Computed values

With r2SCAN, we obtain for monoclinic (P21/c) Hf0.5Zr0.5O2 with Ba on 3.12% of the cation sites and W on 3.12% of the cation sites (stress-free, one quasi-random Hf15Zr15BaWO64 cell) (remark: not checked against measurements) a direction-averaged optical permittivity of 4.79.